Calculated properties

Q: What does transition-state theory on rev-vdW-DF2//r²SCAN+rVV10 give for the reaction OH* + MeOH → OMe* + H2O (surface group's replacement) on hydroxylated β-Ga2O3(010) with 5.8 terminal and 5.8 bridging OH/nm² (1.37 nm² supercell) (remark: not checked against measurements; the barrier may be largely the molecule's release from another site; the products lie above the transition state)?
A: The common logarithm of the rate constant in s⁻¹ for the adsorbed reactant to cross the barrier at 300 °C is 8.1 and the common logarithm of the rate constant in s⁻¹ for the adsorbed reactant to cross the barrier at 400 °C is 8.8.

Task: estimate the PBEsol + Boltzmann transport result for orthorhombic CaNiIn4 (space group Cmcm, orthorhombic) (remark: the same calculation in r2SCAN missed its lab check).
Answer: EMFP at 295 K, ∥ a (ρλ product / phonon-limited resistivity) 13.0 nm, EMFP at 295 K, ∥ b (ρλ product / phonon-limited resistivity) 10.7 nm, electron mean free path in the c direction at 295 K, as the ρλ product over the electron-phonon resistivity 11.4 nm, λ_e along a (current-weighted, T = 295 K) 13.8 nm, λ_e along b (current-weighted, T = 295 K) 11.5 nm and current-weighted electron MFP along c at 295 K 12.4 nm

Task: estimate the optB86b-vdW result for a bilayer of GaSe-type Ga2SSe (Se-Ga-Ga-S from the bottom) on HfS2 in AbC AbbA stacking (stacking listed bottom to top, anions in uppercase, layers strained to a common in-plane lattice constant) (remark: not checked against measurements).
Answer: Δφ (electrostatic potential in vacuum, above minus below) -196.7 mV, in-plane rigid-layer mode frequency 15.4 cm^-1 and out-of-plane rigid-layer mode frequency 29.5 cm^-1

Task: estimate the TASK result for a regular Si atom (as a self-trapping site) near the interface of monoclinic HfO2(001) on amorphous SiO2 (0.6 Å from interface 1 in a-SiO2, coordinated by 4 O) (remark: one site in one model; a metastable level in HSE06; the carrier is trapped on other atoms nearby; involves a charge at which the stack's own anions bond to each other; the same calculation in HSE06 missed its lab check).
Answer: E(+2/+1) − E_v, m-HfO2 0.41 eV

Q: What does CCSD(T)//ωB97X-D3(BJ) give for the gas-phase dissociative electron attachment e⁻ + SnMe3(NMe2) → SnMe2(NMe2) + CH3⁻ (remark: not checked against measurements)?
A: The 0 K thermochemical threshold energy is 2.79 eV.

Q: What does r²SCAN+rVV10 give for a Mo atom (in Cl4Mo; bonded to 4 Cl, and to 2 Ag of the surface) of the adsorbed product of the step MoCl5 → MoCl4* + Cl* on adsorbate-free Ag(111) (surface concentration Γ = 0.87 nm⁻²) (remark: may be in another magnetic state; the product may have lower forms)?
A: The Mo-Cl bond length (min) is 2.42 Å, the longest Mo–Cl bond length is 2.48 Å, the minimum adsorbate–substrate bond length d(Mo–Ag) is 2.72 Å, the maximum Mo–Ag bond distance to the substrate is 3.28 Å and the height z (z = 0 at the top heavy atom of the adsorbate-free surface) is 2.4 Å.

Task: estimate the LAK on r²SCAN geometries result for an O atom (bonded to 2 In and 2 Zn; 2.82 Å from the defect) at an O vacancy holding one H (charge -1; as H on metal; the missing O was bonded to 2 In and 2 Zn; nearest metals Zn at 1.7 Å, Zn at 2.0 Å, In at 2.3 Å, In at 2.4 Å and Ga at 3.5 Å) in amorphous In-Ga-Zn-O (In:Ga:Zn = 5:1:3) (remark: such values missed their lab check; a learned potential made the glass; it may ionize in a larger cell; metals trap two of the electrons, and in HSE06 such forms are almost never as stable as charge +1).
Answer: nuclear quadrupole coupling constant C_Q of ¹⁷O 2.63 MHz

Task: estimate the TASK result for the carbon interstitial (C_i) in the vicinity of the Si(001)–SiO2 interface (structural model 2) (1.3 Å into Si from interface 1, 3 Si bonds at q = +1, 3 Si bonds at q = -2) (remark: one site in one model; its rebonding leaves an atom further out short of a bond; the same calculation in HSE06 missed its lab check).
Answer: disproportionation energy U_eff for 2 D^q → D^(q+1) + D^(q−1), q = -1 0.16 eV